Calculated properties

transition state for the gas-phase protolysis reaction SnClI + HI → SnI₂ + HCl, reaction path with spin multiplicity 1 by ωB97X-D3(BJ) => forming H–Cl bond length 1.73 Å, MBO of the forming H–Cl bond 0.29
transition state for the gas-phase protolysis reaction HfCl₃F + HF → HfCl₂F₂ + HCl, reaction path with spin multiplicity 1 by ωB97X-D3(BJ) => forming H–Cl bond length 1.51 Å, MBO of the forming H–Cl bond 0.55
the reactant complex of the gas-phase protolysis Co(tmeda)Cl2 + H2O2 → Co(tmeda)(OOH)Cl + HCl, quartet; tmeda: tetramethylethylenediamine by ωB97X-D3(BJ) => hydrogen–chlorine distance for the bond that the reaction forms 2.15 Å, H-Cl MBO (bond formed on reaction) 0.12
the reactant complex of the gas-phase protolysis Hf(OH)Cl3 + H2O → Hf(OH)2Cl2 + HCl, singlet by ωB97X-D3(BJ) => hydrogen–chlorine distance for the bond that the reaction forms 2.66 Å, H-Cl MBO (bond formed on reaction) 0.02